Simulation summary

Q: What does rev-vdW-DF2 give for Al(CH3)2* on Al-terminated RuAl(100) precovered with 14.9 Al*/nm² (slab cell with a surface area of 1.07 nm²) (remark: this method missed its lab check on clean surfaces; the layer is metastable)?
A: The formation energy w.r.t. Al(s) + CH4(g) + H2(g) is 0.61 eV and the shift in adsorption energy vs. the clean surface (positive if weaker) is -0.24 eV.

Task: estimate the r2SCAN result for diffusion of interstitial Nb in orthorhombic IrSi (Pnma) (c > a > b).
Answer: Bader charge on Nb at the saddle point 1.48 e, magnetic moment of Nb at the transition state 0 μ_B, transition-state relaxation volume 24.4 Å³, nearest niobium-iridium distance at the transition state 2.42 Å and nearest niobium-silicon distance at the transition state 2.48 Å

Q: What does r2SCAN+rVV10 give for rocksalt-structured Al0.75Sc0.25N with 2.08% of its cation sites taken by Mg and 2.08% by Zr (zero stress, one Al34Sc12ZrMgN48 special quasirandom structure (SQS))?
A: The average volume per cation is 18.41 Å³.

Q: What does r2SCAN give for Os_Rh in cubic RhAl (Pm-3m) (Δμi ≤ 0 and vacancy E_f ≥ 0 as the only bounds on the rich limits, no limits from other compounds) (remark: not checked against measurements)?
A: The Os impurity formation energy in the Rh-rich limit, referenced to bulk Os is 0.77 eV and the Os impurity formation energy in the Al-rich limit, referenced to bulk Os is -1.01 eV.

Q: What does ωB97X-D3(BJ) give for the MoO2Br2 + TiCl4 → MoO2BrCl + TiBrCl3 TS (ligand exchange, gas phase) (spin multiplicity 1, reaction step 2/2)?
A: The r(Mo–Br) of the scissile bond is 3.03 Å, the Mayer bond order (MBO) of the Mo–Br bond cleaved during the reaction is 0.29, the r(Ti–Cl) of the scissile bond is 2.92 Å, the Mayer bond order (MBO) of the Ti–Cl bond cleaved during the reaction is 0.22, the Mo–Cl distance (bond formed in the reaction) is 2.32 Å and the MBO(Mo–Cl) for the bond formed during the reaction is 0.83.

Task: estimate the rev-vdW-DF2//r2SCAN+rVV10 result for the reaction C2H4(g) → C2H4* (addition to dangling bonds; one C atom bonds to each site) at the two atoms of one dimer (bare Si and bare Si) on 3C-SiC(001)-2x1, H-covered except at the site (in-plane supercell area 1.52 nm²) (remark: not checked against measurements).
Answer: energy change on going from the separated reactants to the product -2.56 eV

Task: estimate the rev-vdW-DF2 result for HCOO adsorbed on a (10-15) ruthenium surface already carrying 1.8 ethylcyclopentadienyl ligands per square nanometer (slab cell with a surface area of 1.69 nm²) (remark: this method missed its lab check on clean surfaces).
Answer: formation energy w.r.t. H2O(g) + CH4(g) + H2(g) -0.07 eV

Q: What does HSE06-D3(BJ)//r2SCAN+rVV10 give for the ligand transfer F* + Hacac → acac* + HF, which hands acac to a top Si atom (originally bonded to 3 N and 1 F) on β-Si3N4(0001) (θ_F = 6.0 nm⁻², θ_NH = 6.0 nm⁻²) (1.50 nm² slab cell) (remark: r2SCAN+rVV10 missed its lab check on barriers)?
A: The activation energy from the adsorbed state is 2.10 eV, the TS energy relative to separated reactants is 1.56 eV, the ETS − E_products(ads) is 1.27 eV and the overall barrier including desorption (largest rise from any state to a later one) is 2.10 eV.

Q: What does rev-vdW-DF2 give for an ordered monolayer of the phosphonic acid C6H6F9O3P (R-PO(OH)2 → RPO3H* + H*, R = 1H,1H,2H,2H-perfluorohexyl, H* on a surface anion) on bare ZnO(10-10) in the wurtzite structure (coverage 1.99 molecules nm⁻², 1 per surface cell) (remark: this kind of calculation missed its lab check)?
A: The ML thickness (top atom of uncoated substrate to top atom of film, leaving out H) is 5.9 Å.

Q: What does r2SCAN give for an In atom (bonded to 5 O; to 6 O without the defect; 2.09 Å from the defect) at an O vacancy with one H 2.8 Å away (charge -1; as H on metal; the missing O was bonded to 2 In, 1 Ga and 1 Zn; the metals nearest to the vacant site are In at 1.5 Å, In at 2.1 Å, Zn at 2.2 Å, Ga at 2.2 Å and Ga at 3.4 Å) in amorphous In-Ga-Zn oxide (In:Ga:Zn = 3:1:2) (remark: not checked against measurements; a learned potential made the glass; metals trap two of the electrons, and in HSE06 such forms are almost never as stable as charge +1; without the cell's charged background, about 0.2 eV higher per unit of positive charge; with the core hole its sign may differ)?
A: The initial-state contribution to the In 1s binding energy shift from the average over In atoms in the defect-free film is 0.10 eV and the initial-state chemical shift of the In 1s XPS binding energy from the same atom's defect-free value is 0.34 eV.

Q: What does a collision-limit estimate on CCSD(T)//PBE0-D3(BJ) give for the gas-phase reaction Co(CO)3(NO) → Co(CO)3 + NO (remark: not checked against measurements; a large T1 diagnostic; the program warned about an electronic state)?
A: The log10 of an upper bound on the high-pressure rate constant in s⁻¹ at 200 °C is -8.3, the log10 of an upper bound on the high-pressure rate constant in s⁻¹ at 300 °C is -3.5 and the log10 of an upper bound on the high-pressure rate constant in s⁻¹ at 400 °C is -0.2.

Task: estimate the PBEsol on r2SCAN+rVV10 geometries result for RP-phase Ca4Zr3O10 ((001) film at +2% biaxial strain, space group Pc, the ideal Ruddlesden-Popper cell's axes a ≤ b) (remark: not checked against measurements; the Ruddlesden-Popper cell can't hold tilts that may lower it).
Answer: mean Born effective charge Z*aa of O -2.65 e, site-averaged b-axis Born effective charge of oxygen -2.65 e and site-averaged BEC of O along c -2.59 e

Q: What does HSE06 on r2SCAN geometries give for an H atom (neighbours Zn at 1.67 Å (which has 3 O), In at 1.83 Å (4 O); nearest O at 2.32 and 2.72 Å) at an O vacancy with one H 3.4 Å away (charge 0; as H on metal; the missing O was bonded to 3 In and 1 Zn; the metals nearest to the vacant site are Ga at 1.7 Å, In at 1.8 Å, In at 2.3 Å, Zn at 2.9 Å and In at 3.6 Å) in a-In–Ga–Zn–O with cation ratio In:Ga:Zn = 2:1:1 (remark: not checked against measurements; a learned potential made the glass; this form is never the stable one in HSE06)?
A: The isotropic hyperfine coupling a_iso(¹H) is 9.6 MHz, the ¹H HFCC (smallest-magnitude principal component) is 8.0 MHz, the intermediate-magnitude principal value of the ¹H hyperfine tensor is 8.6 MHz and the ¹H hyperfine coupling tensor principal component (largest in magnitude) is 12.1 MHz.

Task: estimate the ωB97M-V/C-PCM//B3LYP-D4 result for Si nitride Si-N bond cleavage by OH⁻ (SiF3-NHSiH3 cluster, aqueous phase) (2 additional explicit H₂O, etchant at 1 mol L⁻¹, alternative pathway (associative) rather than the lowest found) (remark: this method missed its lab check; ωB97M-V's Si-N barriers are far below those from measured etch rates).
Answer: activation free energy at 25 °C (largest rise from the reactants or any earlier minimum) 71.7 kJ/mol

Task: estimate the rev-vdW-DF2 result for SiH3SiH2 adsorbed on Si-terminated Mo3Si(110) precovered with 8.9 Cl per nm² (1.35 nm² cell) (remark: this method missed its lab check on clean surfaces; the layer rearranges into a higher form than its reference, and a lower one may exist).
Answer: ΔEf [SiH4(g)/H2(g) reference] 0.64 eV

Q: What does PBEsol give for polar orthorhombic (Pca21) HfO2 with Sr on 6.25% of the cation sites and compensating vacancies on 3.12% of the O sites (clamped to the polar phase's (111) plane at +2% biaxial strain, in its own lowest orientation, one quasi-random Hf30Sr2O62 cell) (remark: not checked against measurements; the best-oriented polar phase is strongly distorted)?
A: The min(apc, bpc, cpc) is 5.068 Å, the intermediate pseudocubic lattice constant is 5.135 Å and the longest pseudocubic lattice parameter is 5.246 Å.

Q: What does r2SCAN give for Si_i in cubic MgZn7Se8 (F-43m) (ordered phase of the alloy)?
A: The shortest Si–Se separation, defect charge +2 is 2.59 Å, the shortest Si–Zn separation, defect charge 0 is 2.24 Å and the shortest Si–Se separation, defect charge -1 is 2.27 Å.

Task: estimate the PBEsol ΔSCF on r2SCAN+rVV10 geometries result for an I atom (bonded to Si, and to Zr of the surface; accepting 2 H bonds from O) of intact adsorbed SiH2I2 on hydroxylated m-ZrO2(-111) at a bridging OH coverage of 4.5 nm⁻² (adsorbate coverage of 0.75 per nm²) (remark: not checked against measurements; at best metastable, as a reacted form is lower; a bond of the surface opens).
Answer: chemical shift ΔEb of the iodine 3d5/2 binding energy relative to iodine bonded to silicon in SiH2I2 vapour -2.94 eV

Q: What does PBEsol + non-self-consistent spin-orbit coupling on rescaled r2SCAN geometries give for an unsupported (001) film with a thickness of 1.14 nm, made of tetragonal TaP (I41md) (asymmetric slab of 8 atomic layers, ordered N adlayer (9 atoms/nm²) on the Ta-terminated top surface, 300 K, transport along the lower-conductivity in-plane <100> direction) (remark: not checked against measurements)?
A: The ballistic conductance per unit width at E − EF = -0.2 eV is 7.01 G₀/nm, the ballistic conductance per unit width at E − EF = -0.1 eV is 6.46 G₀/nm, the ballistic conductance per unit width at E − EF = +0.1 eV is 3.80 G₀/nm and the ballistic conductance per unit width at E − EF = +0.2 eV is 3.08 G₀/nm.

Task: estimate the rev-vdW-DF2 result for Sb_Ti defect at a depth of 2.8 Å in Si/Ti-terminated C54-TiSi2(131) (a < b < c setting, Sb relaxes off-site) (remark: a host atom moved far off its site).
Answer: h_Sb above the clean-surface top atomic plane -2.26 Å, off-site relaxation distance of antimony 0.96 Å, Sb–Si NN distance 2.58 Å, Sb–Ti NN distance 2.82 Å, net Bader charge of Sb -0.10 e and maximum host-atom displacement Δr_max 1.21 Å

Task: estimate the HISS result for H_i in 2H-MoS2 (spin magnetic moments of 0 and 1 μB in charge states +1 and 0, respectively) (remark: one vibration describes it poorly; such values missed their lab check).
Answer: Huang–Rhys factor on the q = +1 potential energy surface, starting from the q = 0 structure 12, energy of the effective phonon mode at charge +1, 1D configuration coordinate for the +1/0 transition 65 meV, Huang–Rhys factor on the q = 0 potential energy surface, starting from the q = +1 structure 3.8 and energy of the effective phonon mode at charge 0, 1D configuration coordinate for the +1/0 transition 59 meV

Q: What does B2GP-PLYP-D3(BJ)//ωB97X-D3(BJ) give for the gas-phase dissociation Hf(OMe)4(OMe2) → Hf(OMe)4 + Me2O (remark: not checked against measurements)?
A: The bond dissociation energy at 0 K is 0.52 eV.

Q: What does HSE06 give for a nearest-neighbor Li_Al–Li_Al pair in AlN (charge -1, spin 1/2, about C1 symmetry, nucleus: Li with 3 N at 1.93 to 1.96 Å, part of the defect, 3.1 Å from the atom with the most spin) (remark: the ground state is unsure)?
A: The ⁷Li principal hyperfine coupling constant of smallest magnitude is 0.96 MHz, the ⁷Li principal hyperfine coupling constant of intermediate magnitude is -1.26 MHz and the ⁷Li principal hyperfine coupling constant of largest magnitude is -1.28 MHz.

Q: What does transition-state theory on r2SCAN+rVV10 give for the reaction Sn-O + H2O → Sn-OH + H-O of one molecule with one Sn-O bond in non-crystalline ZnSnO3 (at one 2.29 Å Sn–O bond chosen for a low-energy product, with the attacked Sn bonded to 6 O and the leaving O bonded to 2 Zn and 2 Sn at 97°, 102° and 133° to the bond) (remark: not checked against measurements; a learned potential made the glass; other bonds change too; the search is unsure in glasses with a metal; the attacked bond doesn't fully break; no tunnelling or back reaction)?
A: The intrinsic rate constant at 400 °C with the molecule in place at the bond (log10 of the value in s⁻¹) is 2.2, the log10 per-bond rate (s⁻¹, equilibrated with 1 bar of gas, 400 °C) is -2.7, the intrinsic rate constant at 900 °C with the molecule in place at the bond (log10 of the value in s⁻¹) is 7.0 and the log10 per-bond rate (s⁻¹, equilibrated with 1 bar of gas, 900 °C) is 0.6.

Q: What does ωB97M-V//r2SCAN+rVV10 give for acetic acid adsorbed on bare Ge(111), with adatoms and rest atoms (2×2) (coverage 0.60 per nm², reacted: 1 of its O on 1 Ge, 1 of its C on 1 Ge, inserted into a surface bond, and in the surface 1 Ge-Ge bond opened) (remark: the same calculation in r2SCAN+rVV10 missed its lab check; other products may be lower)?
A: The energy of reactive adsorption from the gas phase, negative for exothermic adsorption is -0.68 eV.

Q: What does r2SCAN+rVV10 give for wurtzite ZnO with 8.33% Be on the cation sublattice (film orientation (0001), +3% biaxial strain, Zn44Be4O48 simulation cell, one quasi-random structure) (remark: not checked against measurements)?
A: The low-frequency dielectric constant for E ⊥ c, clamped cell is 9.34 and the c-axis static dielectric constant, strain-clamped is 10.33.

Q: What does r2SCAN give for a Ga atom (bonded to 4 O; 2.76 Å from the defect) at an O vacancy (charge +2; the missing O was bonded to 1 Ga and 3 Zn; nearest metals Zn at 2.3 Å, Zn at 2.5 Å, Zn at 2.6 Å, Ga at 2.8 Å and Zn at 3.2 Å) in amorphous In-Ga-Zn oxide (In:Ga:Zn = 1:3:6) (remark: not checked against measurements; a learned potential made the glass; includes a lasting rearrangement of the glass; without the cell's charged background, about 0.2 eV higher per unit of positive charge; with the core hole its sign may differ)?
A: The initial-state contribution to the Ga 1s binding energy shift from the average over Ga atoms in the defect-free film is -0.14 eV and the initial-state chemical shift of the Ga 1s XPS binding energy from the same atom's defect-free value is 0.14 eV.

Task: estimate the r2SCAN+rVV10//rev-vdW-DF2 result for N2_ad → 2 N_ad on Rh(100) (remark: the same calculation in rev-vdW-DF2 missed its lab check).
Answer: energy barrier for the surface reaction from the adsorbed initial state 1.46 eV and transition-state energy referenced to the vapour-phase reactant 0.52 eV

Task: estimate the r2SCAN on r2SCAN+rVV10 geometries result for the reaction Al-N + NH3 → Al-NH2 + H-N of one molecule with one Al-N bond in non-crystalline Al3O3N (attack at Al with 2 O and 2 N nearest neighbors, breaking a typical 1.92 Å bond to N, which has 4 Al neighbors and bond angles of 100°, 101° and 113° with that bond) (remark: barely checked against measurements; a learned potential made the glass; other bonds change too; probably about 0.2 eV too low, to judge by coupled cluster on molecules; the search is unsure in glasses with a metal; includes a lasting rearrangement of the glass).
Answer: transition state energy ETS (referenced to the free gas and pristine glass) 3.71 eV

Task: estimate the RPBE result for a Ge dangling bond backed by two Si and one Ge near the interface of SiO2 on relaxed Si0.75Ge0.25(001) (0.9 Å into the Si0.75Ge0.25 from interface 1, total charge 0, reaction: Ge• + NH3 → Ge-NH2 + H) (remark: one path at one site in one model; the bonds that change differ from those named; the released atom ends up bonded, not free; no saddle lies above both ends; not checked against measurements).
Answer: ETS relative to neutral DB + NH3(g) 1.66 eV

Task: estimate the rev-vdW-DF2 result for 6L WS2 with AbA/CaC/BcB/CaC/AbA/BcB stacking (stacking notation starts at the bottom, capitals mark anions) (remark: not checked against measurements).
Answer: VBM relative to the vacuum level above -5.450 eV and conduction-band minimum (CBM) measured from the upper-surface vacuum level -4.414 eV

Q: What does PBEsol give for interstitial O next to a vacancy of Sc in ScAl (Pm-3m) (remark: not checked against measurements)?
A: The formation energy above that of the most favorable O site, at the Sc-rich extreme where the formation energy of a native defect falls to zero is 1.30 eV, the formation energy above that of the most favorable O site, at the Al-rich extreme where the formation energy of a native defect falls to zero is 0.34 eV and the defect formation energy relative to the lowest-energy O site, with chemical potentials halfway between their extremes is 0.82 eV.